First-principles data

ωB97M-V//ωB97X-D3(BJ) gives the gas-phase electron-impact dissociative ionization e + SeOF₂ → SeOF⁺ + F + 2e (remark: not checked against measurements) a thermochemical reaction threshold ΔE(0 K) of 13.57 eV.

PBE0-D3(BJ)//ωB97X-D3(BJ) predicts that the gas-phase dissociative electron attachment e⁻ + TaCl2Br3 → TaCl2Br2 + Br⁻ (remark: not checked against measurements) has a thermochemical reaction threshold ΔE(0 K) of -0.34 eV.

ωB97M-V//ωB97X-D3(BJ) predicts that the gas-phase dissociative ionization e⁻ + SeCl(NEtMe) → SeCl + NEtMe⁺ (rearranged) + 2 e⁻ (remark: not checked against measurements) has a thermochemical reaction threshold ΔE(0 K) of 7.46 eV.

r2SCAN-D4//ωB97X-D3(BJ) gives the gas-phase ion-pair dissociation e⁻ + CFClBrI → CFBrI⁺ + Cl⁻ + e⁻ (remark: not checked against measurements) a thermochemical reaction threshold ΔE(0 K) of 7.25 eV.

ωB97M-V//ωB97X-D3(BJ) predicts that the gas-phase dissociative electron attachment e⁻ + RhCp(C2H4) → Rh(C2H4)⁻ + Cp (remark: not checked against measurements; spin-contaminated) has a thermochemical reaction threshold ΔE(0 K) of 2.83 eV.

ωB97M-V//ωB97X-D3(BJ) gives the gas-phase ion-pair formation e⁻ + AlH2(NHMe) → AlH(NHMe)⁺ + H⁻ + e⁻ (remark: not checked against measurements) a thermochemical reaction threshold ΔE(0 K) of 9.57 eV.

CCSD(T)//ωB97X-D3(BJ) gives the gas-phase dissociative ionization e⁻ + Ta(NH2)4 → Ta(NH2)3 + NH2⁺ + 2 e⁻ (remark: not checked against measurements) a thermochemical reaction threshold ΔE(0 K) of 14.98 eV.

ωB97M-V//ωB97X-D3(BJ) predicts that the gas-phase ion-pair formation e⁻ + SbOF → SbF⁺ + O⁻ + e⁻ (remark: not checked against measurements) has a thermochemical reaction threshold ΔE(0 K) of 11.69 eV.

ωB97M-V//ωB97X-D3(BJ) gives the gas-phase DEA reaction HfH₂F + e⁻ → HfHF + H⁻ (remark: not checked against measurements; a structure keeps a stray imaginary mode; spin-contaminated) a thermochemical reaction threshold ΔE(0 K) of 2.40 eV.

CCSD(T)//ωB97X-D3(BJ) predicts that the gas-phase dissociative electron attachment e⁻ + GeH3Et → GeH2Et + H⁻ (remark: not checked against measurements) has a thermochemical reaction threshold ΔE(0 K) of 2.90 eV.

PBE0-D3(BJ)//ωB97X-D3(BJ) gives the gas-phase dissociative electron attachment e⁻ + SnCl(OH)3 → SnCl(OH)2 + OH⁻ (remark: not checked against measurements) a thermochemical reaction threshold ΔE(0 K) of 1.94 eV.

B2GP-PLYP-D3(BJ)//ωB97X-D3(BJ) gives the gas-phase electron-impact dissociative ionization e + MoO₂F₂ → MoO₂F⁺ + F + 2e (remark: not checked against measurements) a thermochemical reaction threshold ΔE(0 K) of 14.99 eV.